DFT results

a single Mn adatom on Ni(111) under 1.5% of biaxial compression by RPBE -> distance to the nearest Ni atom (at the easiest hop's saddle) 2.35 Å, height above the clean surface's outermost atom (at the easiest hop's saddle) 1.92 Å, Bader charge (at the easiest hop's saddle) 0.54 e, magnitude of its Hirshfeld spin moment (at the easiest hop's saddle) 4.41 μB